Computed values

HSE06 at r2SCAN's lattice predicts that the C-N pair (C_O–N_O) in polar orthorhombic hafnium(IV) oxide (space group Pca21) (charge -1, at a 4-fold site of O, C1 symmetry, local vibrational mode: the only one, mainly a stretch of Hf-C) (remark: its lab check passed, but had no case like this; may lie within the host's longitudinal optical band) has a wave number within the harmonic approximation of 805 cm^-1.
r2SCAN+rVV10 gives the band of the antisymmetric Ru-N stretch of N bonded to two C and two Ru (mixed with the skeletal bend at N bonded to two C and two Ru; one mode per cell) at the reacting site after the step NMe2* → MeN=CH2* + H* (earlier: NMe2 is adsorbed alone) on clean Ru(0001) surface (1.0 nm² supercell) (remark: such values missed their lab check in r2SCAN+rVV10; the product may have lower forms) a wave number (harmonic) of 391 cm^-1 and a harmonic frequency of the deuterated isotopologue (D replacing H) of 363 cm^-1.
HSE06 at r2SCAN's lattice gives B on Si's site next to Ga on Si's site in 4H-SiC (space group P63mc) (4H polytype, charge -1, C1 symmetry, local vibrational mode: the highest of 3, in a phonon gap) (remark: its lab check passed, but had no case like this) a vibrational wavenumber in the harmonic approximation using a cell with 96 sites and a single k point of 710 cm^-1.
DFT-r2SCAN gives the B-N pair (B_Ga–N_i) in alpha-gallium mononitride (charge 0, Cs symmetry, local vibrational mode: the 10th highest of 10, in a phonon gap) (remark: its lab check passed, but had no case like this) a wave number within the harmonic approximation of 381 cm^-1, a harmonic LVM frequency (defect nitrogen as ¹⁵N instead of ¹⁴N) of 379 cm^-1 and a harmonic vibrational frequency with the defect's ¹¹B replaced by ¹⁰B of 383 cm^-1.
RPBE at r2SCAN's lattice gives the B-P pair (B_Si–P_Si) in sinoite (disilicon dinitride oxide) (charge 0, C1 symmetry, local vibrational mode: the highest of 2, mainly a stretch of O-P) (remark: its lab check passed, but had no case like this; may lie within the host's longitudinal optical band) a wave number within the harmonic approximation of 1195 cm^-1.
r2SCAN+rVV10 predicts that the band of the O-H stretch of weakly hydrogen-bonded OH bonded to Zr (one mode per cell) at the reacting site after the step O-HfCl3* + H2O → O-HfCl2(OH)* + HCl (earlier: HfCl4 binds at O-H and loses Cl as HCl) on hydroxylated monoclinic ZrO2(-111), with 4.5 bridging OH per nm² (1.3 nm² cell) (remark: such values missed their lab check in r2SCAN+rVV10; the product may have lower forms) has a wave number (harmonic) of 3756 cm^-1 and a harmonic frequency of the deuterated isotopologue (D replacing H) of 2734 cm^-1.
DFT-PBEsol gives the band of the bend of OH bonded to Ga (mixed with the bend of OH bonded to two Zn; the higher in wavenumber of 2 such; one mode per cell) at the reacting site after the step O-H* + AlMe3 → O-AlMe2* + CH4 on amorphous InGaZnO4 with 6.9 OH per nm² (1.2 nm² cell) (remark: such values missed their lab check in r2SCAN+rVV10; one small patch, and a learned potential made the glass; the product may have lower forms) a wave number (harmonic) of 972 cm^-1.
DFT-PBEsol predicts that the band of the antisymmetric N-H stretch of weakly hydrogen-bonded NH2 bonded to Si (7 modes per cell) at the reacting site before the step N-H* + HfI4 → N-HfI3* + HI on (0001)-oriented β-Si3N4 with 6.0 NH2 and 6.0 NH surface species per nm² (1.5 nm² supercell) (remark: such values missed their lab check in r2SCAN+rVV10) has an intensity-weighted band center in the harmonic approximation of 3509 cm^-1.
DFT-PBEsol gives the band of the Zn-C stretch of CH2 bonded to C and Zn (one mode per cell) at the reacting site after the step O-SiMe3* + ZnEt2 → O-ZnEt* + SiMe3Et (earlier: SiMe3(NMe2) binds at O-H and loses NMe2 as HNMe2) on (101)-oriented alpha-cristobalite SiO2 with 4.9 Q3 Si-OH surface sites per nm² (1.6 nm² supercell) (remark: such values missed their lab check in r2SCAN+rVV10; the product may have lower forms; less sure, as it couples to atoms that were held) a wave number (harmonic) of 510 cm^-1.
rev-vdW-DF2 predicts that the band of the C-H stretch of CH bonded to two C and Ru (the lower in wavenumber of 2 such; one mode per cell) at the reacting site after the step Ru(EtCp)2 → C14H17Ru* + H* (Ru(EtCp)2 dissociates at a C-H bond of an ethyl's CH3) on Ir(111), with a quarter layer of O in fcc hollows (2×2) (1.0 nm² supercell) (remark: such values missed their lab check in r2SCAN+rVV10; the product may have lower forms) has a wave number (harmonic) of 3067 cm^-1.
DFT-PBEsol gives the band of the Mo-F stretch of F bonded to Al and Mo (mixed with the Al-F stretch of F bonded to Al and Mo; the highest in wavenumber of 3 such; one mode per cell) at the reacting site after the step MoF6 → MoF5* + F* on clean Al(111) surface (1.1 nm² supercell) (remark: such values missed their lab check in r2SCAN+rVV10; the product may have lower forms) a wave number (harmonic) of 378 cm^-1.
rev-vdW-DF2 gives the band of the Al-F stretch of F bonded to two Al (mixed with the symmetric Al-F stretch of F bonded to two Al; motion of the slab's own bonds; 20 modes per cell) on fluorinated α-Al2O3(0001), with 15.3 bridging F per nm² (1.4 nm² cell) (remark: such values missed their lab check in r2SCAN+rVV10) an intensity-weighted band center in the harmonic approximation of 635 cm^-1.
r2SCAN+rVV10 predicts that a gain peak (mostly the Si-H stretch of SiH bonded to three Si) in the infrared difference spectrum (after less before, reacting groups only, field normal to the surface, 20 cm-1 line width) of the step SnCl4(g) → SnCl3* + Cl* (at two bonded surface atoms (bare Si and bare Si)) on otherwise H-covered Si(110) (1.3 nm² cell) (remark: the product may have lower forms) has a wave number (harmonic) of 2186 cm^-1.
DFT-PBEsol predicts that the band of the antisymmetric Mo-O stretch of O bonded to C and three Mo (mixed with the skeletal bend at Mo bonded to 10 Mo and O; one mode per cell) at the reacting site before the step OMe* + H* → MeOH (earlier: MeOH dissociates at a bond to H) on bare Mo(110) (1.1 nm² cell) (remark: such values missed their lab check in r2SCAN+rVV10) has a wave number (harmonic) of 333 cm^-1.
DFT-r2SCAN predicts that the B-vacancy pair (B_Ga–V_As) in zinc-blende gallium monoarsenide (space group F-43m) (charge +1, Cs symmetry, local vibrational mode: the 3rd highest of 3) has a wave number within the harmonic approximation of 368 cm^-1, a vibrational wavenumber in the harmonic approximation using a cell with 64 sites and a single k point of 370 cm^-1 and a harmonic vibrational frequency with the defect's ¹¹B replaced by ¹⁰B of 385 cm^-1.
DFT-r2SCAN predicts that In on Ge's site next to N on Ge's site in diamond-cubic Ge (space group Fd-3m) (at the measured lattice, charge 0, C3v symmetry, local vibrational mode: the highest of 2, 2-fold degenerate) has a wave number within the harmonic approximation of 431 cm^-1, a vibrational wavenumber in the harmonic approximation using a cell with 64 sites and a single k point of 432 cm^-1 and a harmonic LVM frequency (defect nitrogen as ¹⁵N instead of ¹⁴N) of 417 cm^-1.